Calculated properties

At the rev-vdW-DF2 level, the CHCHCCHC* fragmentation step giving CHCCHC* + CH* on an Ir(100) slab (remark: this method missed its lab check) shows an E_TS − E_IS, with the adsorbed reactant as initial state of 1.25 eV.
At the LDA on PBEsol geometries level, randomly distributed substitutional Cu on Ta sites in tantalum metal (No. 229) (6.0 per 100 lattice sites) shows a g(E_F), electronic density of states per atom at the Fermi level of 1.1 states/(eV atom).
According to HSE06 on r²SCAN+rVV10 geometries, tetragonal P42/nmc Hf0.5Zr0.5O2 with Eu substituting 6.25% of the cation sites and charge-compensating vacancies on 1.56% of the O sites (stress-free, one quasi-random Hf15Zr15Eu2O63 cell) (remark: not checked against measurements; 4f levels left out) has a calculated energy gap (counting any defect levels) of 5.78 eV.
At the r²SCAN+rVV10 level, Mn₁ on 3% biaxially strained (tensile) graphene (remark: this method missed its lab check on metal adatoms) shows an adsorption energy referenced to the isolated gas-phase atom (negative if bound) of -0.650 eV.